crystal, space group, case, theory, remark, result
Ni2Zr3, No. 65, "(111) facet, treated as non-magnetic", DFT (r2SCAN), -, surface energy per unit area 1.70 J/m2
Mg2Cu3Zn, R-3m, -, DFT (r2SCAN), -, density 5.84 g/cm^3; energy relative to the most stable decomposition products -6 meV/atom; E_coh 2.94 eV per atom; electronic density of states at the Fermi level N(EF) 0.36 per eV per atom
RbSi3P3, Cmc21, -, hybrid DFT (HSE06), -, calculated smallest direct gap 1.82 eV
AuHfPd2, No. 139, -, DFT (r2SCAN), -, density 14.82 g/cm^3; energy relative to the most stable decomposition products 3 meV/atom; E_coh 5.26 eV per atom; electronic density of states at the Fermi level N(EF) 0.30 per eV per atom
CrK3MnO8, No. 160, -, r²SCAN+U, -, V/N 15.6 A^3/atom
nickel dioxide (NiO2), No. 164, -, DFT-PBE, -, density 4.04 g/cm^3; E_coh 4.37 eV per atom
rubidium hexafluorozirconate (Rb2ZrF6), No. 71, -, DFT (r2SCAN), -, ΔHf -3.61 eV per atom
Cl6SnTh, No. 174, -, r²SCAN+rVV10, -, magnetic moment per atom 0.00 μ_B/atom
Ag7Sb, No. 59, (001) facet, RPBE, -, RPBE ΔE_ads(*S) 0.04 eV
"aluminum-doped 4H-SiC with a doping concentration of 10^17.6 cm⁻³, annealed at 1200 °C after growth at 2000 °C, an anion share of 0.5 and a hydrogen pressure of 10^−1 bar", -, -, VASP (PBEsol with hybrid band edges), "hydrogen from H2 or its compound with the anion, whichever gives it the lower chemical potential", log10 of the free hole concentration p in cm⁻³ 15.58; acceptor level above the valence band maximum 0.354 eV; log₁₀(compensating charge density/cm⁻³) 14.9; supersaturation (μ − μ_sat) -1.66 eV
"CdS/Ga3InAs4 (anion first, Ga–Te pairs, ε = +0% in Ga3InAs4)", -, -, our DFT code (r²SCAN), positive if it keeps its carrier in the second material, offset between the valence band maxima 0.920 eV; conduction band edge offset 0.166 eV
AlBaPo5ScSr, No. 36, -, r²SCAN+rVV10, -, density 6.96 g/cm^3; energy relative to the most stable decomposition products 19 meV/atom; E_coh 3.90 eV per atom